rev-vdW-DF2 gives adsorbed SiH2Cl2 on Rh(100) (remark: some starts fell apart, so it may be short-lived) a change in zero-point energy upon adsorption of -0.01 eV, an adsorbate net charge from Bader charge analysis of 0.04 e, a change in work function due to adsorption of one adsorbate per 1.16 nm² of -0.81 eV and a highest adsorbate normal-mode frequency (harmonic approximation) of 2193 1/cm.
rev-vdW-DF2 predicts that Ir(MeCp)(chd) adsorbed on Ir(100) (chd: 1,3-cyclohexadiene) (remark: an adsorbate's ring lies on the surface, and has nearly left its metal) has a change in zero-point energy upon adsorption of -0.03 eV, an adsorbate net charge from Bader charge analysis of 0.13 e, a change in work function due to adsorption of one adsorbate per 1.86 nm² of -1.20 eV and a highest adsorbate normal-mode frequency (harmonic approximation) of 3052 1/cm.
rev-vdW-DF2 predicts that CH3CH(CH3)NCHCH3 adsorbed on Ni/Si-terminated NiSi(010) (axes b < a < c) has a change in zero-point energy upon adsorption of 0.06 eV, an adsorbate net charge from Bader charge analysis of -1.25 e, a change in work function due to adsorption of one adsorbate per 1.16 nm² of -0.70 eV and a highest adsorbate normal-mode frequency (harmonic approximation) of 3035 1/cm.
rev-vdW-DF2 predicts that SiF4 surface species on a Mo5Si3(110) slab with silicon termination has a change in zero-point energy upon adsorption of 0.02 eV, an adsorbate net charge from Bader charge analysis of -0.06 e, a change in work function due to adsorption of one adsorbate per 1.01 nm² of -0.03 eV and a highest adsorbate normal-mode frequency (harmonic approximation) of 983 1/cm.
rev-vdW-DF2 gives Al-terminated D0₂₃-ZrAl3(110) with adsorbed Al(N(CH3)2)2I (remark: some starts fell apart, so it may be short-lived) a change in zero-point energy upon adsorption of 0.05 eV, an adsorbate net charge from Bader charge analysis of -1.08 e, a change in work function due to adsorption of one adsorbate per 1.47 nm² of -0.29 eV and a highest adsorbate normal-mode frequency (harmonic approximation) of 3017 1/cm.
rev-vdW-DF2 predicts that Al(C2H5)3 surface species on a NiAl(100) slab with aluminum termination (remark: some starts fell apart, so it may be short-lived) has a change in zero-point energy upon adsorption of 0 eV, a change in work function due to adsorption of one adsorbate per 1.0 nm² of -0.41 eV and a highest adsorbate normal-mode frequency (harmonic approximation) of 3015 1/cm.
rev-vdW-DF2 predicts that Ru(Me-amd)2(CO)2 adsorbed on Al/Ru-terminated RuAl(110) (Me-amd: N,N'-dimethylacetamidinate) (remark: some starts fell apart, so it may be short-lived) has a change in zero-point energy upon adsorption of 0.04 eV, an adsorbate net charge from Bader charge analysis of -1.75 e, a change in work function due to adsorption of one adsorbate per 1.77 nm² of -0.84 eV and a highest adsorbate normal-mode frequency (harmonic approximation) of 3092 1/cm.
rev-vdW-DF2 predicts that the CO2 adsorbate on the Si termination of HfSi(210) (axis convention b < c < a) has a change in zero-point energy upon adsorption of 0.01 eV, an adsorbate net charge from Bader charge analysis of -1.14 e, a change in work function due to adsorption of one adsorbate per 1.07 nm² of 0.49 eV and a highest adsorbate normal-mode frequency (harmonic approximation) of 1581 1/cm.
rev-vdW-DF2 gives Al(acac)I2 adsorbed on Al/Cu-terminated θ-CuAl2(101) (acac: acetylacetonate) (remark: some starts fell apart, so it may be short-lived) a change in zero-point energy upon adsorption of -0.03 eV, an adsorbate net charge from Bader charge analysis of -1.36 e, a change in work function due to adsorption of one adsorbate per 1.88 nm² of 0.04 eV and a highest adsorbate normal-mode frequency (harmonic approximation) of 3055 1/cm.
rev-vdW-DF2 predicts that adsorbed H2O2 on Co(0001) (remark: some starts fell apart, so it may be short-lived) has a change in zero-point energy upon adsorption of 0.01 eV, an adsorbate net charge from Bader charge analysis of -0.09 e, a change in work function due to adsorption of one adsorbate per 0.85 nm² of 0.00 eV and a highest adsorbate normal-mode frequency (harmonic approximation) of 3499 1/cm.
rev-vdW-DF2 predicts that CH3CH(CH3)NH2 surface species on a Ni2Al3(10-11) slab with aluminum termination has a change in zero-point energy upon adsorption of 0.06 eV, an adsorbate net charge from Bader charge analysis of -0.13 e, a change in work function due to adsorption of one adsorbate per 1.21 nm² of -0.77 eV and a highest adsorbate normal-mode frequency (harmonic approximation) of 3334 1/cm.